We ran r2SCAN on Mg3PdCu2 [P-3m1] and found that its plasma frequency ω$_{p}$ is 7.76 eV, its √⟨v_F²⟩ is 10.7 ×10⁵ m/s, its resistivity–mean free path product (ρλ) is 8.93 ×10⁻¹⁶ Ω m², its smallest intraband plasma frequency is 7.54 eV, its largest principal plasma frequency is 7.87 eV and its ρλ product along the best axis is 8.69 ×10⁻¹⁶ Ω m². We ran r2SCAN+rVV10 on C$_{16}$H$_{15}$FN$_{2}$Pd [C2/c] and found that its E$_{f}$ is -0.06 eV per atom. We ran r2SCAN on Y$_{4}$IrPd$_{2}$ [R$\bar{3}$m] and found that its E$_{f}$ is -0.78 eV per atom. We ran r2SCAN shifted to the HSE06 gap on Bi$_{2}$Cu(SeO$_{3}$)$_{4}$ [P2$_{1}$/c] and found that its optical absorption edge at 1 μm⁻¹ (direct transitions only) is 4.14 eV, its theoretical energy difference ΔE (absorption onset minus band gap) is 0.32 eV, its optical absorption edge at 10 μm⁻¹ (direct transitions only) is 5.89 eV, its coefficient of direct absorption for 589 nm light is 0.00 per μm and its ideal solar cell efficiency for a 0.5 μm thick absorber with direct absorption only is 0.0 %. We ran r2SCAN on MnCu$_{4}$Zn$_{3}$ [R$\bar{3}$m] and found that its magnetization M is 0.00 Bohr magnetons per atom. We ran r2SCAN on Ba2Pd4AgIn3 [P-4m2] and found that its theoretical density is 7.86 g/cm3. We ran r2SCAN on Sm3InS6 [Pnnm] and found that its per-atom electron population of the occupied Sm(5d) states is 1.8, its per-atom electron population of the occupied In(5s) states is 0.9, its occupied In 5s band center relative to the valence band maximum is -6.11 eV, its per-atom electron population of the occupied In(5p) states is 1.5, its per-atom electron population of the occupied S(3p) states is 4.7 and its occupied S 3p band center relative to the valence band maximum is -2.12 eV. When ScSe [P$\bar{6}$m2] is calculated with r2SCAN, the λ$_{dip}$ (reflectance) is 440 nm and the minimum reflectance of the dip is 27 %. When Li$_{3}$Sr$_{3}$La$_{5}$O$_{12}$ [Pm] is calculated with HSE06, the theoretical min. direct gap is 4.40 eV and the theoretical energy gap including spin-orbit interaction is 4.28 eV. We ran r2SCAN on Ag$_{3}$Ga$_{2}$Al$_{4}$ [P$\bar{1}$] and found that its per-atom electron population of the occupied Al(3p) states is 2.2 and its occupied Al 3p band centre relative to E$_{F}$ is -4.47 eV. We ran r2SCAN on Pt$_{3}$Ge$_{2}$ [Pnma] and found that its plasma frequency ω$_{p}$ is 3.66 eV, its √⟨v_F²⟩ is 5.25 ×10⁵ m/s, its resistivity–mean free path product (ρλ) is 20.7 ×10⁻¹⁶ Ω m², its smallest intraband plasma frequency is 3.01 eV, its largest principal plasma frequency is 4.41 eV and its ρλ product along the best axis is 15.0 ×10⁻¹⁶ Ω m². When Y$_{2}$Cu$_{2}$Sn [Immm] is calculated with r2SCAN, the lightness in the CIE L*a*b* color space is 76, the CIE a* is 4, the b* value is 9 and the CIELAB chroma is 9.